Calculated properties

compound & case & method & remark & ²H quadrupolar coupling constant (C_Q) [MHz] & η (EFG) \\
\hline
InGaZnO₄ in a low-density amorphous state at 5.53 g/cm³ & H atom (neighbours In at 1.93 Å (which has 5 O), In at 2.04 Å (5 O); nearest O at 2.60 and 2.78 Å) at interstitial H (charge -1; as H on metal; nearest metals In at 1.9 Å, In at 2.0 Å, In at 3.6 Å, In at 3.7 Å and In at 3.7 Å) & LAK on r²SCAN geometries & such values missed their lab check, which had only other elements; a learned potential made the glass; usually not the lowest form at this charge; the sign means little, as η is near 1 & -0.030 & 0.99 \\